Calculated properties

a-Si₃N₄ surface bearing 4.3 NH₂ groups and 4.3 NH groups per nm², HCOOH adsorbed, surface cell area 1.16 nm² | optB88-vdW//r2SCAN+rVV10 (remark: not checked against measurements; one patch of a glass that a learned potential made; the slab has a lower form) | E_ads of the molecule (negative = bound) -1.01 eV
clean Ru(0001) surface, MoOF4 adsorbed, surface cell area 1.01 nm² | optB88-vdW//r2SCAN+rVV10 (remark: not checked against measurements; the adsorbed molecule has a nearly broken bond) | E_ads of the molecule (negative = bound) -1.89 eV
bare TiN(100), bis(cyclopentadienyl)ruthenium adsorbed on a full inhibitor layer of trimethoxy(propyl)silane (bound by Si(nPr)(OMe)3 → SiC5H13O2* + CH3O*; 1.7 per nm²), 1.78 nm² cell | optB88-vdW//r2SCAN+rVV10 (remark: not checked against measurements) | E_ads of the molecule (negative = bound) -0.61 eV
non-crystalline SiO₂ with 4.1 surface OH groups per square nanometer, HfCl4 adsorbed on a full inhibitor layer of 1,2,4-triazole (bound by triazole + OH* → C2H2N3* + H2O; 3.4 per nm²), surface cell area 1.45 nm² | ωB97M-V//r2SCAN+rVV10 (remark: not checked against measurements; one patch of a glass that a learned potential made; the slab has a lower form) | E_ads of the molecule (negative = bound) -1.74 eV
Cu₂O(100) with a bridging OH density of 5.6 nm⁻², as a model of the native oxide on Cu, bis(2,4-dimethylpentadienyl)ruthenium adsorbed, surface cell area 1.43 nm² | optB88-vdW//r2SCAN+rVV10 (remark: not checked against measurements) | E_ads of the molecule (negative = bound) -1.02 eV
clean Cu(111) surface, tetrakis(tert-butoxo)hafnium adsorbed on a full inhibitor layer of butylphosphonic acid (bound by BuPO3H2 → PC4H10O3* + ½ H2; 5.4 per nm²), less one molecule per cell,, surface cell area 1.48 nm² | r2SCAN+rVV10 (remark: not checked against measurements; the reference layer relaxed to a lower form) | E_ads of the molecule (negative = bound) -0.77 eV
clean W(110) surface, N,N-dimethylaniline adsorbed, surface cell area 1.13 nm² | rev-vdW-DF2//r2SCAN+rVV10 (remark: this method missed its lab check on desorption) | E_ads of the molecule (negative = bound) -3.26 eV
bare TiSi₂ (C54) (001), tricarbonyl(trimethylenemethane)ruthenium adsorbed on a full inhibitor layer of butanethiol (bound by BuSH → C4H9S* + H*; 5.1 per nm²), surface cell area 1.57 nm² | r2SCAN+rVV10 (remark: not checked against measurements; the slab has a lower form) | E_ads of the molecule (negative = bound) -0.42 eV
non-crystalline Al₂O₃ with 7.2 surface OH groups per square nanometer, MoCl5 adsorbed on a full inhibitor layer of butyltrihydroxysilane (bound by Si(nBu)(OH)3 + OH* → SiC4H11O3* + H2O; 3.6 per nm²), less one molecule per cell,, surface cell area 1.11 nm² | optB88-vdW//r2SCAN+rVV10 (remark: not checked against measurements; includes a rearrangement of the surface; one patch of a glass that a learned potential made; the reference layer relaxed to a lower form; the slab has a lower form) | E_ads of the molecule (negative = bound) -1.41 eV
non-crystalline HfO₂ with 6.7 surface OH groups per square nanometer, tetrakis(ethylmethylamido)hafnium adsorbed on a full inhibitor layer of butylphosphonic acid (bound by BuPO3H2 + OH* → PC4H10O3* + H2O; 3.3 per nm²), less one molecule per cell,, surface cell area 1.19 nm² | HSE06-D3(BJ)//r2SCAN+rVV10 (remark: not checked against measurements; one patch of a glass that a learned potential made) | E_ads of the molecule (negative = bound) -1.42 eV
amorphous Si2N2O with 1.7 NH2, 3.4 OH and 3.4 NH per nm², methylsilane adsorbed, 1.18 nm² cell | rev-vdW-DF2//r2SCAN+rVV10 (remark: not checked against measurements; one patch of a glass that a learned potential made; the slab has a lower form) | E_ads of the molecule (negative = bound) -0.35 eV
bare Mo(110), dicarbonyl(methylcyclopentadienyl)(nitrosyl)molybdenum adsorbed, 1.12 nm² cell | r2SCAN+rVV10 (remark: the adsorbed molecule has a nearly broken bond) | E_ads of the molecule (negative = bound) -6.82 eV